Simulation summary

r2SCAN+rVV10 run on a single Cu adatom on Cu(111) with Zn in a quarter of its top layer (remark: the added element's arrangement is assumed) finished: shortest adatom–Cu bond length at the global-minimum site = 2.36 Å, vertical distance above the outermost atom of the clean surface, at the minimum-energy site = 1.69 Å, net atomic charge from Bader analysis at the most stable site = 0.03 e, absolute Hirshfeld spin moment of the adatom at its most stable site = 0.00 μB